First-principles data

G0W0@ωB97X-D3(BJ)//ωB97X-D3(BJ) run on gaseous MeNH2, name: methylamine (remark: not checked against measurements) finished: BE of occupied level 6 (levels counted from the highest, degeneracies grouped) = 22.1 eV, BE of occupied level 7 (levels counted from the highest, degeneracies grouped) = 27.9 eV
DFT (PBEsol) run on hydroxylated m-HfO2(-111) with 2.3 terminal and 2.3 bridging OH groups per nm², band of the O-H stretch of hydrogen-bonded OH bonded to two Hf (2 modes per cell) at the reacting site before the step O-H* + MoOCl4 → O-MoOCl3* + HCl, in-plane cell area of 1.3 nm² (remark: other bonds also changed, which the equation doesn't show) finished: d_avg of the bonds involved in the stretching mode = 1.030 Å
HSE06 hybrid DFT run on N_O with added F near the a-HfO2/a-In2O3 interface, 0.6 Å deep in a-In2O3, measured from interface 1 (remark: one site in one model; includes a wider rearrangement of the stack; an unsure charge correction; the defect moves or rebonds away from this site; its depth differs with its charge; not checked against measurements) finished: dissociation energy for release of a free F atom, EF = E_VBM of a-In2O3 = 2.08 eV, F binding energy with EF at midgap of a-In2O3 (free-atom reference, positive = bound) = 3.10 eV, binding energy of F relative to a free F atom (positive if bound), Fermi level at the CBM of amorphous In2O3 = 4.11 eV
G0W0@ωB97X-D3(BJ)//ωB97X-D3(BJ) run on gaseous AlMe2(hfac), name: (hexafluoroacetylacetonato)dimethylaluminium (remark: not checked against measurements) finished: BE of occupied level 26 (levels counted from the highest, degeneracies grouped) = 33.7 eV, BE of occupied level 27 (levels counted from the highest, degeneracies grouped) = 38.8 eV
r2SCAN with HSE06 band edges run on Al7BN8 (space group Cm), iron replacing boron (Fe_{B}), alloy with ordered site occupancies, growth conditions best suited to forming the defect, μ_Fe − μ_Fe(elemental) = 0 eV, μ_B − μ_B(elemental) = -1.72 eV (remark: the host itself is unstable; the chemical potentials are unsure; the defect may not keep this charge in a larger cell; an unsure finite-size correction; not checked against measurements) finished: E_f(q = +3, EF = E_VBM) = -1.65 eV
r2SCAN+rVV10 run on a shorted capacitor of polar (Pca21) ZrO2 (111) between Ru(0001) electrodes, 6 cation planes thick, hcp Ru strained to fit the film, abrupt single-domain model, polarization counted from cubic fluorite, with 1/2 O added for each outermost cation at its top interface, polarized away from the top interface, at the interface that the polarization points away from (remark: not checked against measurements) finished: areal density of O(film)–Ru(electrode) contacts = 21.9 per nm², d_min(O_film–Ru_electrode) = 2.00 Å, mean contact distance between the film's oxygen and the electrode's ruthenium atoms = 2.14 Å, areal density of Zr(film)–Ru(electrode) contacts = 24.1 per nm², d_min(Zr_film–Ru_electrode) = 3.14 Å, mean contact distance between the film's zirconium and the electrode's ruthenium atoms = 3.57 Å
r2SCAN+rVV10 run on alpha-cristobalite SiO2 (101) surface carrying 4.9 × 10¹⁴ single silanols/cm², band of the O-H stretch of weakly hydrogen-bonded OH bonded to Si (one mode per cell) at the reacting site before the step O-HfCl3* + H → O-HfCl2* + HCl (earlier: HfCl4 binds at O-H and loses Cl as HCl), in-plane cell area of 1.6 nm² (remark: such values missed their lab check in r2SCAN+rVV10; rough for a hydrogen-bonded group) finished: anharmonicity-corrected wavenumber (Morse model) = 3585 cm-1
r2SCAN on HSE06 geometries run on wurtzite GaN (space group P63mc), germanium–iron defect pair (Ge_{Ga}–Fe_{Ga}), charge +1, spin 5/2, about Cs symmetry, nucleus: Ga with 4 N at 1.93 to 1.99 Å, 3.18 Å from the atom with the most spin, mean of 2 alike (remark: the isotropic part lacks core polarization; in a test radical the isotropic part was over 25% off the all-electron value) finished: gallium-69 contact hyperfine constant = 8.13 MHz, dipolar hyperfine coupling T(⁶⁹Ga) (A∥ = A_iso + 2T) = 1.11 MHz
RPBE on r2SCAN geometries run on TiSi (space group Pnma), dissolved Al, rich limits set by the pure elements or spontaneous vacancies, ignoring other compounds (remark: the same calculation in r2SCAN missed its lab check) finished: activation energy for Si-vacancy-mediated diffusion at equilibrium under Ti-rich conditions, referenced to the most stable site = 3.87 eV, Q (V_Si mechanism, equilibrium, Si-rich, from the most stable site) = 5.35 eV
DFT (PBEsol) run on β-Si3N4(0001) covered with NH2 (6.0 nm⁻²) and NH (6.0 nm⁻²), band of the rock of CH3 bonded to N (the higher in wavenumber of 2 such; 3 modes per cell) at the reacting site after the step N-H* + Hf(NMe2)4 → N-Hf(NMe2)3* + HNMe2, in-plane cell area of 1.5 nm² (remark: not checked against measurements; the product may have lower forms) finished: IR intensity per cell with the field normal to the surface = 13 km/mol
LAK on r2SCAN geometries run on amorphous In-Ga-Zn oxide (In:Ga:Zn = 2:1:2), Zn atom (bonded to 4 O; 3.33 Å from the defect) at an O vacancy with one H 2.2 Å away (charge -1; as H on metal; the missing O was bonded to 2 In and 1 Zn; the metals nearest to the vacant site are Zn at 1.7 Å, In at 2.0 Å, In at 2.4 Å, Zn at 2.9 Å and Ga at 3.5 Å) (remark: such values missed their lab check; a learned potential made the glass; metals trap two of the electrons, and in HSE06 such forms are almost never as stable as charge +1) finished: ⁶⁷Zn C_Q = -13.6 MHz
RPBE + dilute-defect thermodynamics run on HfAl intermetallic (space group Cmcm), one excess Hf atom, having replaced one Al by kick-out, that Al pushed off its site (remark: not checked against measurements; may depend on the cell's size) finished: E_f,eff (low T, stoichiometric composition) = 3.78 eV
optB88-vdW//rev-vdW-DF2 run on the reaction Ta(CH3O)(NH3)* → Ta(CH3O)(NH2)* + H* on N-terminated ε-TaN(10-11) (remark: the same calculation in rev-vdW-DF2 missed its lab check) finished: activation energy from the adsorbed reactant = 0.54 eV
r2SCAN on HSE06 geometries run on Si-I, sodium–platinum defect pair (Na_{i}–Pt_{Si}), charge 0, spin 1/2, about C1 symmetry, nucleus: Na with 9 Si at 2.51 to 2.83 Å and 1 Pt at 2.67 Å, part of the defect, 2.67 Å from the atom with the most spin (remark: the ground state is unsure) finished: ²³Na quadrupolar coupling constant CQ = -0.85 MHz, spin-up minus spin-down electron count in the atom's Voronoi cell = 0.008 electrons
HSE06 ΔSCF on r2SCAN geometries run on B3 AlAs, hydrogen–oxygen defect pair (H_{i}–O_{As}), charge 0, atom: As with 4 Al at 2.47 to 2.50 Å, 3.8 Å from the defect (remark: such values missed their lab check; one k-point can split like atoms by about 0.3 eV) finished: As 3d core-level shift relative to the perfect crystal = 0.12 eV
DFT (PBEsol) run on diffusion of the pair of substitutional Sn and a vacancy on Al sites along the Σ3 (112)[1-10] symmetric tilt grain boundary in CsCl-type IrAl (remark: not checked against measurements) finished: migration energy along [1-10] = 2.96 eV, migration energy along [11-1] = 3.51 eV, lowest activation energy for migration along the boundary minus that in the bulk = 0.50 eV, migration barrier in the easiest direction minus the bulk's, plus the segregation energy = -0.42 eV
DFT (PBEsol) run on iridium cluster (n = 2) on a bare monoclinic-phase ZrO2(-111) substrate, unreacted with the surface (remark: the same calculation in r2SCAN+rVV10 missed its lab check; rests on an intact structure that is metastable against reacting with the surface; the heaped form may be barely stable, or a saddle) finished: energy of the heaped or upright form relative to the flat-lying form = 1.98 eV
optB88-vdW//rev-vdW-DF2 run on Al(CH3)3 adsorbed on Mo(321) already carrying 3.0 (CH3)3CN adsorbates per square nanometre, in-plane cell area 1.67 nm² (remark: the same calculation in rev-vdW-DF2 missed its lab check on clean surfaces; it may split as it lands; an adsorbed state may be short-lived; the layer has a lower arrangement that the search missed; the search may have missed a lower arrangement of the layer; the clean surface's cell may differ in width) finished: coverage-induced change in adsorption energy from the clean surface (positive if weaker) = 1.16 eV
r2SCAN meta-GGA run on interfacial Co at coincident Cu(111)/w-AlN(0001) (Al-terminated), area per solute 0.72 nm², supercell with 13:9 surface cells, rotation angle 13.9°, in-plane strains in AlN of -2.2% and -2.2% (remark: not checked against measurements; an idealized interface, with no sites tried inside the AlN) finished: ΔE_seg for the most stable segregation site, bulk Cu substitutional reference (negative = attractive) = -0.02 eV
r2SCAN+rVV10//rev-vdW-DF2 run on SiI3OCH3 adsorbed on the Si-terminated HfSi(210) surface (b < c < a) (remark: the same calculation in rev-vdW-DF2 missed its lab check on binding energies; an adsorbate has partly split; some starts fell apart, so it may be short-lived) finished: adsorption free energy in the harmonic approximation at 200 °C and 10 Pa = -1.25 eV, adsorption free energy in the harmonic approximation at 300 °C and 10 Pa = -0.99 eV, adsorption free energy in the harmonic approximation at 400 °C and 10 Pa = -0.73 eV
HSE06 hybrid DFT run on wurtzite AlN, technetium replacing aluminum (Tc_{Al}), charge +2, spin 1, about C3v symmetry, nucleus: N with 4 Al at 1.87 to 1.90 Å, 3.7 Å from the atom with the most spin, mean of 6 alike finished: ¹⁴N A-tensor eigenvalue of smallest magnitude = 0.22 MHz, ¹⁴N A-tensor eigenvalue of intermediate magnitude = 0.32 MHz, largest-magnitude principal value of the ¹⁴N hyperfine tensor = 0.68 MHz, part of the ¹⁴N hyperfine constant a_iso due to core-electron spin polarization = -0.08 MHz
r2SCAN molecular dynamics run on fluorinated anatase TiO2(101), with 5.2 terminal F and 5.2 bridging F per nm², recoil ejection of O from the surface, kick along the outward normal to the O atom, which has 3 O-Ti bonds to the surface and lies 1.99 Å below the highest atom, 1.16 nm² cell at 0 K (remark: not checked against measurements) finished: estimated outward kinetic energy Ek retained by the oxygen atom after ejection by a recoil of 11.64 eV = 0.15 eV, estimated outward kinetic energy Ek retained by the oxygen atom after ejection by a recoil of 12.28 eV = 1.09 eV
PBEsol on rescaled r2SCAN geometries run on Ru (space group P63/mmc), freestanding 2.99 nm (0001) film, 14 atomic layers thick, top surface covered by an ordered hydrogen overlayer at 7.9 atoms nm⁻², T = 300 K, current ∥ [1-100] (remark: not checked against measurements) finished: conductance per unit width in the ballistic limit (Fermi energy shifted by -0.2 eV) = 51.5 G₀/nm, conductance per unit width in the ballistic limit (Fermi energy shifted by -0.1 eV) = 52.8 G₀/nm, conductance per unit width in the ballistic limit (Fermi energy shifted by +0.1 eV) = 55.1 G₀/nm, conductance per unit width in the ballistic limit (Fermi energy shifted by +0.2 eV) = 55.4 G₀/nm
r2SCAN meta-GGA run on 2H-WS2 (space group P63/mmc), vacancy of S next to a vacancy of W, 2H polytype, at the measured lattice, charge -2 (remark: such values missed their lab check, which had only other elements; the ground state's spin is unsure) finished: S 2p binding energy shift relative to defect-free bulk in the initial-state approximation (single atom 1.9 Å from the defect centre) = -1.00 eV, S 2p core-electron binding energy shift ΔCEBE referenced to defect-free bulk (initial-state model, mean of 2 atoms at a distance of 2.5 Å from the defect centre) = -1.85 eV, W 4f core-electron binding energy shift ΔCEBE referenced to defect-free bulk (initial-state model, mean of 2 atoms at a distance of 2.5 Å from the defect centre) = -1.14 eV, S 2p core-electron binding energy shift ΔCEBE referenced to defect-free bulk (initial-state model, mean of 2 atoms at a distance of 3.3 Å from the defect centre) = -0.78 eV, W 4f core-electron binding energy shift ΔCEBE referenced to defect-free bulk (initial-state model, mean of 2 atoms at a distance of 3.4 Å from the defect centre) = -0.98 eV, S 2p core-electron binding energy shift ΔCEBE referenced to defect-free bulk (initial-state model, mean of 2 atoms at a distance of 3.5 Å from the defect centre) = -1.77 eV
r2SCAN ΔSCF on r2SCAN+rVV10 geometries run on amorphous InGaZnO4 with 6.9 OH groups/nm², O atom (in Br2HOSn; bonded to H and Sn, and to Ga of the surface) of the adsorbed product of the step O-SnBr3* + H2O → O-SnBr2(OH)* + HBr (earlier: SnBr4 binds at O-H and loses Br as HBr), θ = 0.86 nm⁻² (remark: its lab check passed, but had no case like this; one small patch, and a learned potential made the glass; the surface is metastable, as it has a lower form; the product may have lower forms) finished: EB(O 1s) (adsorbate-free surface E_vac = 0, calibrated to one experimental line) = 537.00 eV, binding energy offset of the oxygen 1s photoemission peak from the substrate's own peak = 2.45 eV, initial-state contribution to the O 1s core-level shift relative to the substrate peak = 1.11 eV, final-state contribution to the O 1s core-level shift relative to the substrate peak = 1.34 eV
r2SCAN meta-GGA run on La substituted at the W position in non-crystalline W2C, site-averaged (remark: not checked against measurements; a learned potential made the glass; some hops end in hardly any well; only 1 site gave a value; sites were chosen for an easy hop of the host's atom) finished: jump barrier into an adjacent tungsten vacancy = 0.33 eV
DD-PBE0 on HSE06 geometries run on 3C-SiC (space group F-43m), Pt on Si's site, 3C polytype, charge -1, spin 3/2, about Td symmetry, nucleus: C with 4 Si at 1.87 to 1.90 Å, 4.77 Å from the atom with the most spin, mean of 12 alike finished: isotropic HFCC for ¹³C = 7.49 MHz, axial component b of the carbon-13 hyperfine tensor (A∥ = a + 2b) = 0.88 MHz, spin-up minus spin-down electron count in the atom's Voronoi cell = 0.025 electrons
HSE06 on r2SCAN geometries run on a-GaZnO (Ga:Zn = 1:2), Zn atom (bonded to 4 O; to 5 O without the defect; 3.89 Å from the defect) at an O vacancy (charge +2; the missing O was bonded to 1 Ga and 3 Zn; nearest metals Ga at 2.1 Å, Zn at 2.3 Å, Zn at 2.4 Å, Zn at 2.5 Å and Zn at 3.2 Å) (remark: such values missed their lab check; a learned potential made the glass) finished: ⁶⁷Zn C_Q = -21.9 MHz
HSE06 hybrid DFT run on zinc-blende GaP, sulfur–sulfur defect pair (S_{P}–S_{P}), charge +1, spin 1/2, about C2v symmetry, nucleus: P with 4 Ga at 2.36 Å, 5.97 Å from the atom with the most spin, mean of 4 alike (remark: this charge is never the stable one; the isotropic part lacks core polarization) finished: ³¹P Fermi contact hyperfine constant = 38.9 MHz, ³¹P anisotropic hyperfine coupling constant b (A∥ = a + 2b) = 2.30 MHz
r2SCAN+rVV10 on rescaled r2SCAN geometries run on Re (space group P63/mmc), N trapped at a vacancy, N next to 5 Re (remark: not checked against measurements) finished: binding energy Eb between the vacancy and the N interstitial (zero-point vibrations omitted, positive if binding is favourable) = 0.99 eV, Eb(N–vacancy) for interstitial N (positive = bound, incl. r²SCAN ZPE) = 0.99 eV
r2SCAN meta-GGA run on a-InGaO (In:Ga = 1:2), O atom (bonded to 3 Ga; 1.62 Å from the defect) at an O vacancy holding two H (charge +2; as one H on metal and a hydroxyl; the missing O was bonded to 2 In and 1 Ga; nearest metals Ga at 1.9 Å, In at 2.3 Å, In at 2.4 Å, In at 3.4 Å and Ga at 3.5 Å) (remark: not checked against measurements; a learned potential made the glass; includes a lasting rearrangement of the glass; without the cell's charged background, about 0.2 eV higher per unit of positive charge; with the core hole its sign may differ) finished: O 1s binding energy shift in the initial-state approximation, relative to the O mean in the pristine film = 0.41 eV, initial-state contribution to the O 1s binding energy shift, referenced to the same atom with no defect present = 0.16 eV
r2SCAN with HSE06 band edges + a polaron self-interaction correction run on ferroelectric LiTaO3, erbium replacing tantalum (Er_{Ta}) (remark: the host's gap is unsure; the carriers probably lie mostly on the host's atoms; 4f levels left out) finished: transition level (−/2+) above Ev = 1.14 eV, transition level (−/2+) below Ec = 4.30 eV, double acceptor level (2−/−) above Ev = 1.33 eV, double acceptor level (2−/−) below Ec = 4.11 eV